According to PBE, FeNiB₂ [Amm2] (under biaxial strain of +2.4% in the (001) plane) has a theoretical band-gap energy of 0.00 eV.

According to HSE06, Mg₂Cd₂SeTe₃ [C2] has a theoretical band-gap energy of 2.30 eV.

At the HSE06@PBE level, a two-dimensional structure of CdSn₃O₄ (uniaxial strain ε_yy = +2%, y in-plane and ⊥ shortest lattice vector) shows a theoretical band-gap energy of 2.66 eV.

At the PBEsol level, Cs₂PdF₄ [I4/mmm] (at the lattice parameters of Cs₂CuF₄) shows a theoretical band-gap energy of 0.00 eV.